Computed values

Formula  Space group  Theory  Width of the hyperbolic frequency range [eV]  Mean imaginary part of the interband dielectric function from 800 to 2500 nm
orthorhombic Ca6Mg5Ag  Cmmm  r²SCAN  0.00  9.5